r2SCAN predicts that B27 TiSi (remark: may be too low, without LO-TO splitting) has a phonon cut-off frequency ν_max of 466 cm⁻¹. r2SCAN+U gives SrCaMnGaO₅ [C2, #5] a phonon cut-off frequency ν_max of 772 cm⁻¹, a DOS-weighted average phonon frequency ω_av of 324 cm⁻¹, a Θ_D from the first moment of the phonon DOS of 622 K, a maximum phonon gap of 14 cm⁻¹, a zero-point energy of 60.3 meV per atom and a c_V(298 K) of 0.539 J g⁻¹ K⁻¹. r2SCAN gives KSnPS₄ [P2₁/c, #14] a phonon cut-off frequency ν_max of 589 cm⁻¹, a highest zone-center longitudinal optical phonon frequency of 589 cm⁻¹, a DOS-weighted average phonon frequency ω_av of 210 cm⁻¹, a Θ_D from the first moment of the phonon DOS of 402 K, a maximum phonon gap of 122 cm⁻¹ and a zero-point energy of 39.0 meV per atom. r2SCAN+U predicts that Cs₃CrF₇ [Pbam, #55] has a phonon cut-off frequency ν_max of 659 cm⁻¹ and a highest zone-center longitudinal optical phonon frequency of 653 cm⁻¹. r2SCAN predicts that LiHF₂ [R3̄m, #166] has a phonon cut-off frequency ν_max of 2314 cm⁻¹, a highest zone-center longitudinal optical phonon frequency of 2314 cm⁻¹, a DOS-weighted average phonon frequency ω_av of 556 cm⁻¹, a Θ_D from the first moment of the phonon DOS of 1066 K, a maximum phonon gap of 458 cm⁻¹ and a zero-point energy of 103.4 meV per atom. r2SCAN predicts that Ca6HfO8 [Fm-3m] has a phonon cut-off frequency ν_max of 621 cm⁻¹, a DOS-weighted average phonon frequency ω_av of 309 cm⁻¹, a Θ_D from the first moment of the phonon DOS of 593 K, a maximum phonon gap of 29 cm⁻¹, a zero-point energy of 57.5 meV per atom and a c_V(298 K) of 0.561 J g⁻¹ K⁻¹. r2SCAN predicts that Y₃MnInS₇ [P6₃, #173] has a phonon cut-off frequency ν_max of 387 cm⁻¹, a highest zone-center longitudinal optical phonon frequency of 387 cm⁻¹, a DOS-weighted average phonon frequency ω_av of 191 cm⁻¹, a Θ_D from the first moment of the phonon DOS of 367 K, a maximum phonon gap of 34 cm⁻¹ and a zero-point energy of 35.5 meV per atom. r2SCAN+rVV10 predicts that In₆Se₇ [P2₁/m, #11] (remark: may be too low, without LO-TO splitting) has a phonon cut-off frequency ν_max of 225 cm⁻¹.